{"compound": "amorphous SiO2 with 4.1 OH per nm²", "system": "reaction O-H* + Mo(C6H6)2 → O-Mo(C6H6)(C6H6·H)*, 1.45 nm² cell", "method": "rev-vdW-DF2//r2SCAN+rVV10", "remark": "r2SCAN+rVV10 missed its lab check on barriers; a lower path may exist; one patch of a glass that a learned potential made; the slab has a lower form", "activation barrier (from the adsorbed state) [eV]": 0.95}
{"compound": "Si(111) with a full layer of H, one on each top Si atom", "system": "etch step (*Si)2SiCl2 + Cl(g) → (*Si)SiCl3 + *Si• (Cl• breaking the Si-Si back bond; once the site has reacted with 1 HCl), 1.15 nm² surface cell", "method": "r2SCAN+rVV10", "remark": "the path was followed in a higher electronic state; without the halogen atom's spin-orbit coupling", "zero-point correction to the reaction energy (from the separated reactants to the product) [eV]": 0.02}
{"compound": "HNMe2 adsorbed on hydroxylated anatase TiO2(001), with 4.7 terminal OH per nm²", "system": "associative (non-dissociative) adsorption at 0.78 nm⁻²", "method": "RPA+rSE@PBEsol//r2SCAN+rVV10", "remark": "not checked against measurements; the real surface's reconstruction is left out; at best metastable, as a reacted form is lower in r2SCAN+rVV10", "adsorption energy (negative if bound) [eV]": -1.24}
{"compound": "bare α-Al2O3(0001)", "system": "O atom (in CHO2; bonded to C; accepting an H bond from O) of reacted HCOOH (split into CHO2 (on Al) and H (on O)), coverage 0.73 per nm²", "method": "PBEsol ΔSCF on r2SCAN+rVV10 geometries", "remark": "other products may be lower", "core-level O 1s binding energy (from the vacuum level of the adsorbate-free surface, calibrated to one measured line) [eV]": 536.95, "core-level O 1s binding-energy shift (relative to the substrate's own line) [eV]": 1.49}
{"compound": "Rh(CH3CH(CH2)CH3)(CO)2 on the mixed Al/Rh termination of RhAl(110)", "method": "optB88-vdW//rev-vdW-DF2", "remark": "the same calculation in rev-vdW-DF2 missed its lab check", "formation energy (against Rh(s), CH4(g), H2O(g) and H2(g)) [eV]": 4.52}
{"compound": "hafnon (hafnium silicate)", "system": "point defect P_Si, charge +1, atom: O with 1 P at 1.54 Å and 2 Hf at 2.21 to 2.35 Å, 1.5 Å from the defect", "method": "r²SCAN", "Bader charge of O (ground state) [e]": -1.48, "change in the Bader charge of O (from the perfect crystal) [e]": 0.00}
{"compound": "dissociation of adsorbed MoO2F into adsorbed MoO2 and F on Mo(321)", "method": "harmonic transition-state theory on rev-vdW-DF2", "remark": "this method missed its lab check on barriers", "log10 of the forward rate constant in s⁻¹ (200 °C)": 10.2, "log10 of the forward rate constant in s⁻¹ (300 °C)": 10.6, "log10 of the forward rate constant in s⁻¹ (400 °C)": 10.9, "log10 of the backward rate constant in s⁻¹ (300 °C, per site at unit coverages)": 2.1}
{"compound": "SnO2 (space group P42/mnm) with 2.08% of the Sn atoms replaced by Mo (5.7×10²⁰ cm⁻³)", "system": "neutral dopants arranged periodically, fixed undoped r2SCAN cell, without spin-orbit interaction", "method": "LAK on r2SCAN geometries", "remark": "not checked against measurements; one dopant per cell can't show mixed charge states", "number of free carriers per dopant in the host's bands": 0.00}
{"compound": "tetragonal (P42/nmc) Hf0.5Zr0.5O2 doped with Mo on 12.5% of the cation sites and charge-compensating vacancies on 6.25% of the cation sites", "system": "fully relaxed Zr14Hf12Mo4O64 supercell, one special quasi-random structure", "method": "r2SCAN+rVV10", "remark": "not checked against measurements; the tetragonal cell is distorted, and is tetragonal only on average", "mean optical permittivity": 5.10}
{"compound": "tetragonal (P42/nmc) Hf0.5Zr0.5O2 with Sm on 6.25% of the cation sites and compensating vacancies on 1.56% of the O sites", "system": "stress-free, one quasi-random Hf15Zr15Sm2O63 cell", "method": "GGA-PBEsol", "remark": "not checked against measurements; the tetragonal cell is distorted, and is tetragonal only on average", "shortest edge of the pseudocubic cell [Å]": 5.098, "middle edge of the pseudocubic cell [Å]": 5.100, "longest edge of the pseudocubic cell [Å]": 5.165}
{"compound": "one Y atom on free-standing monolayer 1H-WS2 with one W vacancy", "system": "where it lands", "method": "r2SCAN+rVV10", "remark": "this method missed its lab check", "distance from the sheet's mid-plane [Å]": 2.81}
{"compound": "W vacancy in free-standing monolayer 2H-WS2 under 2% biaxial tensile strain", "method": "HSE06", "remark": "such values missed their lab check", "transition level above valence band (-1/-2) [eV]": 2.03, "transition level below conduction band (-1/-2) [eV]": -0.15, "transition level relative to the vacuum level (-1/-2) [eV]": -4.00}
{"compound": "EtSH adsorbed on hydroxylated β-Ga2O3(010), with 5.8 terminal OH and 5.8 bridging OH per nm²", "system": "associative (non-dissociative) adsorption at 0.73 nm⁻²", "method": "HSE06-D3//r2SCAN+rVV10", "remark": "not checked against measurements", "adsorption energy (negative if bound) [eV]": -0.84}
{"compound": "neutral Cr atom interacting with a neutral Se atom in vacuum", "system": "spin-polarized (unrestricted), lowest state found", "method": "scalar-relativistic r2SCAN", "expectation value of S² (1.2 Å apart)": 12.01, "expectation value of S² (1.3 Å apart)": 2.03, "expectation value of S² (1.4 Å apart)": 2.04, "expectation value of S² (1.5 Å apart)": 6.05, "expectation value of S² (1.6 Å apart)": 6.07, "expectation value of S² (1.8 Å apart)": 6.14}
{"compound": "bare, unpassivated (10-10) AlN", "system": "O atom (bonded to Mo) of intact adsorbed MoO2Cl2, coverage = 1.08/nm2", "method": "r2SCAN+rVV10", "remark": "partly dissociated, with a bond stretched by over 18%; at best metastable, as a reacted form is lower", "bond length O-Mo [Å]": 1.67, "height above the adsorbate-free surface's top heavy atom [Å]": 2.7}
{"compound": "NiAl(110) surface carrying 26.0 adsorbed fluorine atoms per nm², with no adsorbates beforehand", "system": "0.92 nm² surface cell", "method": "r2SCAN+rVV10", "remark": "a rebuilt layer, which a real surface needn't reach; from a provisional projection", "mean F-Al ICOHP (added F bonded to 2 Al) [eV]": -5.23, "mean F-Al bond order ICOBI (added F bonded to 2 Al)": 0.38}
{"compound": "conversion of aqueous [Co(H2O)6]²⁺ to [Co(C2H2N3)(H2O)5]⁺ by uptake of C2H2N3⁻ and loss of H2O", "system": "ligand, in any protonation state: 1,2,4-triazole", "method": "r2SCAN-D4/SMD//B3LYP-D4 with 12 explicit outer waters", "remark": "the same calculation in ωB97M-V/SMD missed its lab check; the method's mean absolute error on like measurements is 1.9 log units", "log10 of the binding constant at 25 °C": 6.8}
{"compound": "rhombohedral InGaZnO4 (R3m) with Sn substituting for 25% of the Ga (3.1×10²¹ dopants per cm³)", "system": "crystalline, Ga and Zn in distinct layers, ordered neutral dopants, lattice constants fixed at pristine r2SCAN values, SOC neglected", "method": "TASK on r2SCAN geometries", "remark": "not checked against measurements", "Fermi level above the conduction band edge (undoped host with as many electrons in jellium) [eV]": 1.933}
{"compound": "dissociation of adsorbed CH3C(CH2)C(CH3)CHO into adsorbed CH3C(CH)C(CH3)CHO and H on Ru(10-15)", "method": "optB88-vdW//rev-vdW-DF2", "remark": "the same calculation in rev-vdW-DF2 missed its lab check", "activation barrier from the adsorbed reactant [eV]": 0.99}
{"compound": "InGaZnO4 in a low-density amorphous state at 4.75 g/cm³", "system": "Zn atom (bonded to 4 O; 2.51 Å from the defect) at interstitial H (charge +1; as a hydroxyl; nearest metals Ga at 2.4 Å, Zn at 2.5 Å, Zn at 2.7 Å, Zn at 2.7 Å and Zn at 3.2 Å)", "method": "HSE06 on r2SCAN geometries", "remark": "such values missed their lab check; a learned potential made the glass", "quadrupole coupling C_Q of ⁶⁷Zn [MHz]": 25.1}
{"compound": "Zn and Hf co-doped wurtzite AlN (12.5% and 12.5% of cation sites, respectively)", "system": "fully relaxed Al36Zn6Hf6N48 supercell, one special quasi-random structure", "method": "r²SCAN", "remark": "not checked against measurements", "lattice constant a [Å]": 3.197, "lattice constant c [Å]": 5.029}
{"compound": "HfO2 on Si(110) with an interfacial SiO2 layer", "system": "O atom (bonded to 1 Si at 1.62 Å and 1 Hf at 2.03 Å with an angle of 124°; 2.9 Å from the defect's centre; 0.8 Å into the amorphous HfO2 from the SiO2/HfO2 interface nearest the channel's upper face) at an O vacancy (charge 0; 1.6 Å into the amorphous SiO2 from the SiO2/HfO2 interface nearest the channel's upper face) in a stack", "method": "PBEsol ΔSCF on HSE06 geometries", "remark": "atoms' shifts narrowly missed their lab check; one small model of the interface; includes this model's interface dipole", "core-level O 1s binding-energy shift (relative to the mean line inside the amorphous SiO2 on the channel's upper face without the defect) [eV]": -1.08, "initial-state part of the O 1s shift (relative to the mean line inside the amorphous SiO2 on the channel's upper face without the defect) [eV]": -0.44, "final-state (screening) part of the O 1s shift (relative to the mean line inside the amorphous SiO2 on the channel's upper face without the defect) [eV]": -0.64}
{"compound": "Zr", "space_group": "P63/mmc", "system": "dissolved Co", "method": "r²SCAN", "remark": "this method missed its lab check on differences between solutes; this route is in doubt", "equilibrium activation energy of diffusion by vacancies, from its most stable site [eV]": 2.97}
{"compound": "Os", "space_group": "P63/mmc", "system": "Li on Os's site at the I2 stacking fault on (0001)", "method": "RPBE on r2SCAN geometries", "remark": "not checked against measurements; the reference site may not be converged", "segregation energy (on the site nearest the fault plane, negative if bound) [eV]": -0.397}
{"compound": "gas-phase dissociative electron attachment e⁻ + Si(NMe2)(OH) → Si(OH)⁻ + NMe2", "method": "ωB97M-V//ωB97X-D3(BJ)", "remark": "not checked against measurements", "thermochemical threshold energy at 0 K [eV]": 3.73}
{"compound": "aqueous-phase [Mn(HO2)2(H2O)4]+", "system": "octahedral, quintet, ligand bound by 2 O, protonated at O ×2; ligand, in any protonation state: peroxide", "method": "B3LYP-D4/C-PCM with no outer waters", "O-H bond length of the most positive H [Å]": 0.973, "zero-point energy [kJ/mol]": 347.7, "coordination number of Mn": 6}
{"compound": "bare Cu2O(111)", "system": "ordered monolayer of the carboxylic acid C7H5F9O2 (R-COOH → RCOO* + H*, R = 1H,1H,2H,2H-perfluorohexyl, H* on a surface anion), 2.15 molecules per nm², 2 per cell", "method": "rev-vdW-DF2", "remark": "this kind of calculation missed its lab check; a non-stoichiometric surface may be more stable; protons moved, so the layer isn't quite the equation's product; includes a rearrangement of the surface", "monolayer thickness (from the uncoated surface's top atom to the molecules', not counting H) [Å]": 6.9}
{"compound": "the gas-phase ion-pair formation e⁻ + Pd(allyl)H → Pd(allyl)⁺ + H⁻ + e⁻", "method": "B2GP-PLYP-D3(BJ)//ωB97X-D3(BJ)", "remark": "not checked against measurements", "thermochemical threshold energy at 0 K [eV]": 8.46}
{"compound": "neutral O atom interacting with a neutral Mg atom in vacuum", "system": "most stable electronic state found, E = 0 for the dissociated atoms", "method": "scalar-relativistic CCSD(T)", "remark": "not checked against measurements", "interaction energy (0.35 Å apart) [eV]": 705.8, "interaction energy (0.4 Å apart) [eV]": 496.0, "interaction energy (0.45 Å apart) [eV]": 355.0, "interaction energy (0.5 Å apart) [eV]": 258.9, "interaction energy (0.6 Å apart) [eV]": 145.8, "interaction energy (0.7 Å apart) [eV]": 88.65}
{"compound": "gas-phase reaction ZnH(SH) → Zn + H2S", "method": "transition-state theory on r2SCAN-D4//PBE0-D3(BJ)", "remark": "not checked against measurements", "log10 of the high-pressure rate constant in s⁻¹ (200 °C)": -14.5, "log10 of the high-pressure rate constant in s⁻¹ (300 °C)": -9.6, "log10 of the high-pressure rate constant in s⁻¹ (400 °C)": -6.1}
{"compound": "gas-phase dissociative ionization e⁻ + Hf(NMe2)(OH)2 → Hf(NMe2)(OH) + OH⁺ + 2 e⁻", "method": "B2GP-PLYP-D3(BJ)//ωB97X-D3(BJ)", "remark": "not checked against measurements", "thermochemical threshold energy at 0 K [eV]": 18.41}
{"compound": "gaseous W(vinyl)Cl4", "system": "name: tetrachloro(vinyl)tungsten", "method": "ωB97M-V//ωB97X-D3(BJ)", "remark": "not checked against measurements", "adiabatic electron affinity [eV]": 3.16}